Within PBEsol, In1 N4 Sc2 Y1 (Cmmm) is found to have an elastic Debye temperature θD of 642.8 K.

Within PBEsol, Cs2 Sn1 Te4 Zn1 (I-42m) is found to have an elastic Debye temperature θD of 128.0 K.